DFT results

Within r²SCAN+rVV10, Pnma Sb2Se3(100) on I-42d CuAlTe2(001) is found to have a shortest interatomic distance across the interface of 3.60 Å.
hexagonal CuS(0001) grown on monoclinic Te2O5(001) was studied in r²SCAN+rVV10, where its shortest interatomic distance across the interface equals 1.99 Å and its interface dipole potential equals -0.36 eV.
Within r²SCAN+rVV10, R-3 BaSnF6(11-20) on P3121 BiPO4(10-10) is found to have a shortest interatomic distance across the interface of 2.51 Å.
Within r²SCAN+rVV10, TaN(10-10) (P-62m) grown on cubic CdTe(110) is found to have a shortest interatomic distance across the interface of 2.56 Å and an interface dipole potential of 0.19 eV.
Within r²SCAN+rVV10, C2/m Ni3Sn4(001) on F-43m GaN(100) is found to have a shortest interatomic distance across the interface of 1.96 Å.
Within r²SCAN+rVV10, monoclinic ZnSiO3(100) grown on cubic C(111) is found to have a shortest interatomic distance across the interface of 2.28 Å.
Within r²SCAN+rVV10, Fd-3m Ge(100) on F-43m BN(100) is found to have a shortest interatomic distance across the interface of 1.91 Å.
Within r²SCAN+rVV10, hexagonal NiAs(10-11) grown on orthorhombic ZrGeTe4(010) is found to have a shortest interatomic distance across the interface of 2.45 Å.
Within r²SCAN+rVV10, tetragonal Fe2B(001) grown on 4H SiC(11-20) is found to have a shortest interatomic distance across the interface of 1.58 Å and an interface dipole potential of 0.80 eV.
tetragonal ZnP2(001) grown on zinc-blende BN(100) was studied in r²SCAN+rVV10, where its shortest interatomic distance across the interface equals 1.99 Å.